Computed values

[DFT (r2SCAN)] BaCaLa6Cu4N8 (Amm2): volume = 17.6 Å³ per atom
[DFT (r2SCAN)] LiAgGa2O4(01-13) surface (P-3m1): surface energy = 1.04 J/m²